{"compound": "alpha-quartz silica", "system": "nearest-neighbor O_i–O_i pair, charge +1, spin 1/2, about C2 symmetry, nucleus: Si with 4 O at 1.60 to 1.62 Å, 3.59 Å from the atom with the most spin, mean of 2 alike", "method": "hybrid DFT (HSE06)", "remark": "the isotropic part lacks core polarization", "eigenvalue of A(²⁹Si) closest to zero [MHz]": -0.32, "intermediate-magnitude principal value of the ²⁹Si hyperfine tensor [MHz]": 0.56, "largest-magnitude principal component of A(²⁹Si) [MHz]": 0.61}
{"compound": "low-density a-InGaZnO4 (ρ = 4.75 g/cm³)", "system": "O atom (bonded to 2 Ga and 1 Zn; 3.11 Å from the defect) at an O vacancy (charge +2; the missing O was bonded to 1 Ga and 2 Zn; nearest metals Ga at 2.5 Å, Zn at 2.8 Å, Zn at 2.9 Å, In at 3.0 Å and Ga at 3.7 Å)", "method": "HSE06 on r²SCAN geometries", "remark": "such values missed their lab check; a learned potential made the glass", "¹⁷O quadrupolar coupling constant C_Q [MHz]": 6.42}